Computed values

Calculations on sulfur replacing carbon next to boron replacing silicon in 4H-silicon carbide in P6₃mc (4H polytype, charge 0, spin 1/2, on the hexagonal site of C and the hexagonal site of Si, about Cs symmetry, nucleus: Si with 4 C at 1.88 to 1.89 Å, 5.65 Å from the atom with the most spin) with PBEsol on HSE06 geometries (remark: the cell is far too small for this state; sensitive to the k-mesh; rough, as it's sensitive to the k-mesh; the isotropic part lacks core polarization) yield a Si-29 contact hyperfine constant of -31.7 MHz and a ²⁹Si dipolar hyperfine coupling T (A∥ = a_iso + 2T) of -0.87 MHz.

Calculations on nitrogen at an interstitial site next to substitutional sulfur in Si (silicon) (charge 0, spin 1/2, about Cs symmetry, nucleus: Si with 4 Si at 2.36 to 2.37 Å, 3.8 Å from the atom with the most spin, mean of 2 alike) with r²SCAN on HSE06 geometries (remark: the cell is far too small for this state; the isotropic part lacks core polarization) yield a Si-29 contact hyperfine constant of -22.0 MHz and a ²⁹Si dipolar hyperfine coupling T (A∥ = a_iso + 2T) of -1.08 MHz.